{"formula": "isolated Mo adatom on Pt(111) under 3% biaxial tensile strain", "xc": "PBEsol", "adatom–Pt bond length (shortest) at the most stable site [angstrom]": 2.32, "elevation above the unadsorbed surface's outermost atom at the energetically lowest site [angstrom]": 1.39, "Bader charge in the most favourable adsorption site [e]": 0.99, "unsigned Hirshfeld spin moment of the adatom in its ground-state adsorption site [μ_B]": 0.00, "hcp-hollow energy minus fcc-hollow energy [eV]": 0.086}